First-principles data

DFT-r2SCAN gives B at the Ru(0001)/Ti(0001) coincidence interface (one solute per 1.01 nm² of interface, lattice-matched at 16:13 surface cells with a 13.9° twist, mismatch strain of 2.2% and 2.2% taken up by Ti) (remark: not checked against measurements; an idealized interface, with no sites tried inside the Ti; the conductor would break within itself first) a free-surface segregation energy from an interstitial site in bulk Ru (negative if bound) (solute on the Ti fracture surface) of -1.41 eV.